First-principles data

Mn at the [1-10] Σ11 (332) symmetric tilt grain boundary in bcc Mo (one solute atom per 0.93 nm²) was studied in PBEsol (remark: only its sign in r2SCAN was checked against measurements), where its Rice-Wang change in cleavage work per impurity atom (negative when embrittling), impurity at its minimum-energy site on either cleaved surface equals 0.28 eV.
Within RPBE, V at the coincidence interface of Cu(111) with Ru(0001) (one solute atom per 0.72 nm², matched at 13:12 surface cells, rotated by 16.1°, Ru strained by -2.7% and -2.7%) (remark: the same calculation in r2SCAN missed its lab check; an idealized interface, with no sites tried inside the Ru; the conductor would break within itself first) is found to have a change in Griffith work of interfacial separation per solute atom (Rice-Wang, negative if embrittling), solute on the copper fracture surface of 0.99 eV.